Computed values

crystal	space group	system	method	E_sol(As_C) [eV]	enthalpy of solution of As substituting for C at the solubility limit [eV]	ΔV per As-for-C substitution [Å^3]
TaV₂C	Cmcm, #63	single arsenic impurity atom	r²SCAN	-0.46	1.43	12.4
Ti₂GaC MAX phase	P6₃/mmc, #194	single arsenic impurity atom	r²SCAN	0.65	2.45	13.9